Computed values

[PBEsol] (101)-oriented Pd₅Ni surface [P4/mmm, no. 123], 10.6 Å thick layer: surface energy = 2.02 J m-2
[r2SCAN+SOC] (110)-oriented IrRhZnGa surface [F4̄3m, no. 216], 6.3 Å thick layer: N(E) within ~0.2 eV of EF = 0.533 states/eV per atom
[PBEsol] Zn₇S₃Se₄ [Imm2, no. 44]: calculated bandgap = 1.34 eV
[PET-OMat-S+D3(BJ) (machine-learned potential)] LaH2Cl [R-3m]: cell volume per atom = 16.8 Å^3/atom
[PBEsol] Hf7TiC6N2 [Cm]: N(E) within ~0.4 eV of EF = 0.160 states/eV per atom
[HSE06] MgZn₇S₇Te [P1, no. 1]: calculated widest DOS gap near the Fermi level EF = 2.063 eV, calculated highest occupied to lowest unoccupied eigenvalue gap = 2.063 eV
[HSE06] Ca2RhF8 [C2/m], (100) surface, 9.0 Å film: maximum spin magnetic moment on a single atom = 0.631 μB
[PET-OMat-S (machine-learned potential)] LaAu3 [P63/mmc]: cell volume per atom = 23.1 Å^3/atom
[PBEsol] CdHgZn₂Se₄ [P1, no. 1]: calculated widest DOS gap near the Fermi level EF = 0.210 eV, calculated highest occupied to lowest unoccupied eigenvalue gap = 0.210 eV
[PBEsol] (101)-oriented Zr₃Fe₂Au surface [P4/mmm, no. 123], 11.8 Å thick layer: vacuum work function = 3.87 eV
[HISS] (0001)-oriented Ru₃Ir surface [P6₃/mmc, no. 194], 8.6 Å thick layer: calculated bandgap = 0.00 eV
[r²SCAN] SrRh2As2 [P21/c], (001) surface, 12.6 Å film: N(E) within ~0.2 eV of EF = 0.307 states/eV per atom
[r²SCAN] bismuth orthoborate (BiBO₃) [P2₁/c, no. 14], (100) surface, 12.4 Å thick layer: ionisation energy = 5.95 eV
[SCAN] Nb₄WCr₃N₄ [Amm2, no. 38], neutral vacancy on the Nb sublattice (site 2 of 3), 24 atoms/cell: N(E) within ~0.4 eV of EF = 0.394 states/eV per atom
[r2SCAN+SOC] (112̄0)-oriented Sc₄Au₃In surface [R3̄m, no. 166], 9.6 Å thick layer: N(E) within ~0.2 eV of EF = 0.603 states/eV per atom
[OFR2] L12 Ni3Ge [Pm-3m], Sb substituting for Ni, 8.33% Sb: N(E) within ~0.4 eV of EF = 0.716 states/eV per atom
[MGGAC] PdAu₆ [P4/mmm, no. 123], Cd incorporated on the Au sublattice (10-fold site), 1/24 substitution: N(E) within ~0.4 eV of EF = 0.267 states/eV per atom
[r²SCAN] dysprosium oxysulfide (Dy₂O₂S) [P3̄m1, no. 164]: cell volume per atom = 16.5 Å^3/atom
[PBEsol] Pd₅In [R32, no. 155], neutral vacancy on the Pd sublattice (next to 3 In and 9 Pd), palladium-rich, 24 atoms/cell: ΔEf = 1.07 eV
[PBEsol] α-vanadium(V) oxide [Pmmn, no. 59], Mg incorporated on the vanadium sublattice, 25% Mg-doped (remark: doubtful: the cells may differ in a second way, such as a distortion that only some of them made, so their differences needn't come from the stated change): calculated widest DOS gap near the Fermi level EF = 0.278 eV, calculated highest occupied to lowest unoccupied eigenvalue gap = 0.272 eV; vs measured: undoped V2O5 (Pmmn): band gap = 2.1 eV
[HSE06] SrAu₂AgGe, (010)-oriented film, approximately 9 Å in thickness, {100}-oriented in the parent tetragonal frame, lead in place of the outermost germanium: vacuum work function = 3.45 eV
[PBEsol] ZnGa₆SnN₈ [Pm, no. 6], neutral native Ga interstitial, 32-atom simulation cell, with respect to the elemental phases: ΔEf = 5.71 eV
[HSEsol] Sr₂Pd₄CuGe₃ [P4̄m2, no. 115], neutral vacancy on the Pd sublattice (site 2 of 3), 30 atoms/cell: N(E) within ~0.4 eV of EF = 0.430 states/eV per atom
[r²SCAN] Ti₆MoFe [I4/mmm, no. 139], W incorporated on the Mo sublattice, 1/4 substitution: substitutional energy = 0.49 eV
[HSE06] (110)-oriented K₂LiInAs₂ surface [Cmce, no. 64], 9.9 Å thick layer: surface energy = 0.46 J m-2
[SevenNet-l3i5 (machine-learned potential)] ε-dititanium nitride [P4₂/mnm, no. 136], Cd incorporated on the Ti sublattice, 1/16 substitution: substitutional energy = 2.86 eV
[BEEF-vdW] IrCu, (110)-oriented film, approximately 8 Å in thickness, {110}-oriented in the parent tetragonal frame, ruthenium in place of the outermost copper: calculated bandgap = 0.00 eV
[HSE06] Mg4La5Al [P4/mmm]: calculated bandgap = 0.00 eV
[PBEsol] K₂NaNbSe₄, (100)-oriented film, roughly 12 angstroms thick, using the ordered phase's crystallographic axes, outermost selenium atoms replaced by tellurium: ionisation energy = 5.62 eV
[SevenNet-0 (machine-learned potential)] Hf2Ti2BiSb [I4mm]: ΔHf = -0.38 eV per atom
[LDA] (001)-oriented Mg₄In₅Ga surface [P1̄, no. 2], 13.5 Å thick layer (remark: doubtful): N(E) within ~0.2 eV of EF = 0.381 states/eV per atom
[r2SCAN+rVV10] La₂Ni₃PtSi₄ [P4̄m2, no. 115]: cell volume per atom = 16.4 Å^3/atom